DFT results

According to DFT-r2SCAN, Sn₂Sb₃O₁₀ (C2/m, no. 12) has a mean distance from Sn to its 6 nearest neighbours of 2.108 Å. At the DFT-HSE06 level, La₄SnPbO₁₀ (P2/m, no. 10) shows a mean distance from Sn to its 6 nearest neighbours of 2.124 Å and a mean distance from Pb to its 6 nearest neighbours of 2.195 Å. According to DFT-r2SCAN, Sn₃Cd₂S₅ (C2/m, no. 12) has a mean distance from Sn to its 6 nearest neighbours of 2.885 Å.